cubic gallium(III) arsenide, silicon–vacancy defect pair (Si(As)–V(Ga)), charge -1, spin 1/2, about Cs symmetry, nucleus: As with 3 Ga at 2.46 Å, with the most spin; HSE06 (remark: this charge is never the stable one; the isotropic part lacks core polarization; in a test radical the isotropic part was over 25% off the all-electron value); Fermi contact hyperfine constant of ⁷⁵As 310 MHz; ⁷⁵As anisotropic hyperfine constant b (A∥ = a + 2b) 193 MHz